DFT results

According to r2SCAN, CsLi2H3 in #63 has a crystal density of 2.26 g/cm³, an energy above the convex hull of competing phases of 37 meV atom⁻¹ and an E_coh of 2.17 eV/atom.

At the DD-RSH-CAM, with the vacuum from r2SCAN+rVV10 level, the (100) facet of AuAlI4 in #82 shows an ionisation energy (DD-RSH-CAM) of 6.90 eV and a depth of the DD-RSH-CAM conduction band minimum below the vacuum level of 2.48 eV.

At the HSE06 defect energies in mass action level, MoS2–WS2 alloy (15% WS2) doped with P to 10^17.95 cm⁻³ and grown at 650 °C at anion share 0.67 shows a log10 of the free hole concentration p in cm⁻³ of 16.77, a log₁₀ solid solubility (cm⁻³) of 17.10 and a supersaturation Δμ of 0.279 eV.

At the r2SCAN level, testibiopalladite (PdSbTe) shows a crystal density of 8.18 g/cm³, an E_coh of 3.35 eV/atom and an electronic DOS g(E_F) of 0.444 per eV per atom.

At the PBEsol level, −1.8%-strained cubic SiC(111) with its carbon face terminated by equal fractions of CN, fluorine and phosphorus (remark: counted from the hydrogen-terminated face) shows a change in surface stress (Δf) of -4.13 N/m.

At the r2SCAN+rVV10 level, Zn4In3Al5Se16 in #81 shows a formation enthalpy of -0.88 eV/atom.

According to r2SCAN+rVV10, CaThSi2 in #59 has a crystal density of 5.73 g/cm³, an energy above the convex hull of competing phases of 17 meV atom⁻¹, an E_coh of 5.21 eV/atom and an electronic DOS g(E_F) of 0.48 per eV per atom.

According to our DFT code (PBE-D3), BEt2Cl, 150 °C has a reaction energy (oxide surface) of -0.35 eV, a log₁₀(selectivity for oxide) of -3.75, a base-10 logarithm of the exposure in Pa·s needed to coat the hole of 1.35 and a log10 fractional coverage, slower-reacting surface of -2.50.

According to r2SCAN+rVV10, BiSeBr in #62 has a formation enthalpy of -0.63 eV/atom.

At the HSE06 level, threefold F beside Y in HfO2, 2 nm on 1.17 nm of SiO2 shows a binding energy of 0.541 eV.

According to r2SCAN, the (110) facet of La3Mg4Ge4 in #71 has a surface energy σ of 0.93 J/m^2.

According to r2SCAN+D4, the (100) facet of BOCl in #14 has a surface energy σ of 0.10 J/m^2.

According to r2SCAN, BaNi2Si2 in #139 has a total magnetic moment per atom of 0.00 μ_B/atom.

At the DFT code (r2SCAN) level, GaP with 38% GaAs, doped with 10^19.3 cm⁻³ Be, grown at 720 °C with anion share 1 and 10^−1 bar of hydrogen, annealed at 550 °C shows a log10 of the free hole concentration p in cm⁻³ of 19.30, an acceptor ionization energy of 0.0320 eV and a supersaturation Δμ of 0.114 eV.

According to r2SCAN, HoRuIrSi2 in P4/nmm has a formation enthalpy of -1.08 eV/atom.

At the VASP (PBEsol, Makov-Payne) level, vacancy on a fourfold site next to Ti and Sc in Y2O3 at a relative chemical potential Δμ(O) of −2 eV shows a thermodynamic trap depth for the first electron of 1.77 eV, a relaxation energy for the first trapped electron of 0.898 eV, a correlation energy (U) of 0.477 eV and a binding energy of 0.753 eV.